Mn5Fe2 in C2/c, #15 | MS-B86bl (remark: doubtful: it includes the strain energy of another functional's geometry) | E_form: 0.22 eV atom⁻¹
Ni3Fe3Cu2 in Cmmm | r²SCAN | E_form: 0.02 eV atom⁻¹
HfZr2Co in Cmc21, #36 | GGA-PBEsol | E_form: -0.23 eV atom⁻¹
Sr2Ga2Ge in C2/m, #12 | HSE (remark: doubtful: it includes the strain energy of another functional's geometry) | E_form: -0.52 eV atom⁻¹
Ti2Fe in I4/mmm, #139 | GGA-PBEsol | E_form: -0.27 eV atom⁻¹
ordered InP0.5Sb0.5 in P-3m1, #164 | GGA-PBEsol | E_form: -0.01 eV atom⁻¹
La2Ir2Al2Ga in C2/m, #12 | r²SCAN | E_form: -0.84 eV atom⁻¹
HfTaSe in P4/nmm, #129 | HSE06+D3(BJ) (remark: doubtful: it includes the strain energy of another functional's geometry) | E_form: -0.90 eV atom⁻¹